r2SCAN+rVV10 gives Fm-3m Ar(111) on F-43m BP(110) a work of interfacial separation of 0.146 J/m², a shortest nearest-neighbor distance across the interface of 3.71 Å and a dipole potential step across the interface of -0.143 eV.
r2SCAN+rVV10 predicts that a cubic Al(100)/cubic Ba2MgWO6(110) stack, lattice match 4 (remark: this method failed a lab check: work of separation) has a work of interfacial separation of 1.18 J/m².